Simulation summary

- otherwise clean Si(001)-(2×1) with a Ge top layer, reaction PH2* → PH* + H* (decomposition of an adsorbed fragment; the group's H moves to a surface Ge atom that is two bonds from its site, and its P atom bonds to a surface Ge atom that is two bonds from its site) at the two atoms of one dimer (Ge-PH2 and Ge-H), 2.36 nm² cell: transition-state theory on r²SCAN+rVV10 (remark: this method missed its lab check on barriers; a spin crossing wasn't calculated; a state with two lone dangling bonds may have a lower, spin-polarized form) log10 of the rate constant of crossing the barrier in s⁻¹ (400 °C) 4.5, log10 of the rate constant of crossing the barrier in s⁻¹ (600 °C) 6.4, log10 of the rate constant of crossing the barrier in s⁻¹ (800 °C) 7.6, log10 of the rate constant of crossing the barrier in s⁻¹ (1000 °C) 8.4